Computed values

Crystal  Space group  System  Theory  Remark  Result
Ca4Au6In2Al7Ga  I-42m, No. 121  -  PET-OMat-S (machine-learned potential)  -  cell volume per atom 21.2 A^3/atom
Se18S8I  P1  far pair  rVV10  -  calculated width of the largest electronic gap close to EF 0.531 eV; calculated E_gap (HOMO-LUMO) 0.000 eV
W4GeSi7  P4mm, No. 99  point defect As_Si (site 4 of 5), on 1 of 28 sublattice sites  r2SCAN+SOC  -  N(E) within ~0.4 eV of EF 0.128 states/eV per atom
GST-124  R-3m, No. 166  point defect I_Te (next to 3 Ge and 3 Te), on 1 of 16 sublattice sites  DFT (PBEsol)  -  ΔE_sub -0.44 eV
LaInO  P4/nmm, No. 129  -  HISS+SOC  doubtful  N(E) within ~0.2 eV of EF 0.334 states/eV per atom
Zn7Ga3  P-1, No. 2  -  r2SCAN meta-GGA  -  cell volume per atom 15.6 A^3/atom
RbNaCuP  P21/m  neutral Rb-on-Na antisite, 32-atom cell  DD-r2SCANH  -  calculated width of the largest electronic gap close to EF 1.859 eV; calculated E_gap (HOMO-LUMO) 1.859 eV
Ta6Co7 μ phase  -  point defect Zn_Co (6-fold site), on 1 of 28 sublattice sites  optPBE-vdW  -  N(E) within ~0.4 eV of EF 1.139 states/eV per atom
RhZn2Ga  P6_3/mmc, No. 194  (0001) surface, 15.8 Å slab  r2SCAN+D3(BJ)  -  N(E) within ~0.2 eV of EF 0.453 states/eV per atom
MgHfRhGa  F-43m, No. 216  point defect Zn_Ga, on 1 of 8 sublattice sites  r2SCAN+SOC  -  ΔE_sub 0.28 eV
Mo3Zn2N  P4_132, No. 213  (001) surface, 5.0 Å slab  r2SCAN+D3(BJ)  -  work function 4.11 eV
Sc4IrBi2  I4/mcm, No. 140  (101) surface, 12.3 Å slab  r2SCAN meta-GGA  -  N(E) within ~0.2 eV of EF 0.622 states/eV per atom